Simulation summary

Task: estimate the r2SCAN result for an In atom (bonded to 5 O and 1 H; to 6 O without the defect; 1.98 Å from the defect) at an O vacancy holding two H (charge 0; as two H on metals; the missing O was bonded to 2 In and 1 Ga; nearest metals Ga at 1.9 Å, In at 2.0 Å, In at 2.5 Å, Zn at 3.1 Å and Ga at 3.4 Å) in InGaZnO₄ quenched into the amorphous state at 3 K ps⁻¹ (remark: not checked against measurements; a learned potential made the glass; with the core hole its sign may differ).
Answer: In 1s binding energy shift without final-state effects, relative to the In average in the defect-free film 0.54 eV and In 1s BE shift (initial state only, same atom, defective minus pristine) 0.40 eV